DFT results

When MoH2Cp2 adsorbed on Mo(110) precovered with 4.6 NH per nm² (1.75 nm² cell) is calculated with rev-vdW-DF2 (remark: this method missed its lab check on clean surfaces), the adsorption energy E_ads (negative = bound) is -3.85 eV. We ran r2SCAN+rVV10 on BMe3 adsorbed on Si0.5Ge0.5(100)-(2×1), with one H on each dimer atom (coverage 0.82 per nm², intact) (remark: not checked against measurements; one random arrangement of the alloy) and found that its adsorption energy (negative if bound) is -0.30 eV. We ran optB88-vdW//rev-vdW-DF2 on CH₃C(CH₃)NH on Rh(111) (remark: the same calculation in rev-vdW-DF2 missed its lab check) and found that its adsorption energy E_ads (negative = bound) is -1.58 eV and its formation energy relative to CH₄(g), NH₃(g) and H₂(g) is 1.51 eV. When SiMe3(NHSiMe3) adsorbed on bare cubic TaN(100), distorted (coverage 0.65 per nm², intact) is calculated with rev-vdW-DF2 (remark: the same calculation in r2SCAN+rVV10 missed its lab check; the thin slab distorts; the surface is metastable, as it has a lower form; at best metastable, as a reacted form is lower in r2SCAN+rVV10), the adsorption energy (negative if bound) is -0.93 eV. When AlMe2Cl adsorbed on Si(100)-(2×1), with one Br on each dimer atom (coverage 0.85 per nm², intact) is calculated with RPBE-D3//r2SCAN+rVV10 (remark: not checked against measurements; counts from the monomer, though the vapour can be largely dimers; at best metastable, as a reacted form is lower in r2SCAN+rVV10), the adsorption energy (negative if bound) is -0.38 eV. We ran HSE06-D3//r2SCAN+rVV10 on pyrrole adsorbed on α-cristobalite SiO2(101) with 2.4 OSiMe3 and 2.4 OH per nm² (coverage 0.61 per nm², intact) (remark: not checked against measurements; one of several forms of this termination) and found that its adsorption energy (negative if bound) is -0.66 eV. We ran optB88-vdW//rev-vdW-DF2 on atomic Cl adsorbed on Si-terminated CoSi2(111) precovered with 2.0 Co(Cp) per nm² (1.49 nm² cell) (remark: the same calculation in rev-vdW-DF2 missed its lab check on clean surfaces) and found that its adsorption energy E_ads (negative = bound) is -3.71 eV. We ran rev-vdW-DF2//r2SCAN+rVV10 on Br2 adsorbed on bare α-Al2O3(0001) (coverage 0.73 per nm², intact) (remark: not checked against measurements) and found that its adsorption energy (negative if bound) is -0.73 eV.